Calculations on the cesium lithium lanthanum iodide Cs₂LiLaI₆ (space group #225) with SevenNet-0 (machine-learned potential) (remark: without LO-TO splitting) yield a highest zone-center phonon frequency of 143 cm⁻¹.

Calculations on B3 BeS (uniaxial strain ∥ [001]: -3%) with PBE (remark: without LO-TO splitting) yield a highest zone-center phonon frequency of 567 cm⁻¹.

With SevenNet-0 (machine-learned potential), we obtain for the vanadium ruthenium nickel silicide VRu₂NiSi₂ (space group #26) (remark: without LO-TO splitting) a highest zone-center phonon frequency of 348 cm⁻¹.

With PBE+rVV10L, we obtain for a sheet of SnSSe (+1.6% biaxial strain in its plane) (remark: without LO-TO splitting) a highest zone-center phonon frequency of 313 cm⁻¹.

With PBEsol, we obtain for InAl3O6 (space group R3) (-2% biaxial strain in the (0001) plane) (remark: without LO-TO splitting) a highest zone-center phonon frequency of 733 cm⁻¹.

With PET-OMAD-S (machine-learned potential), we obtain for MoNb₂CN₂ (space group #156) (remark: without LO-TO splitting) a highest zone-center phonon frequency of 662 cm⁻¹.

With GFN1-xTB (tight binding), we obtain for Ru ((0001) in-plane biaxial strain of +2.25%) (remark: without LO-TO splitting) a highest zone-center phonon frequency of 200 cm⁻¹.

Calculations on NiV₂ intermetallic (space group #225) with PBE (remark: without LO-TO splitting) yield a highest zone-center phonon frequency of 225 cm⁻¹.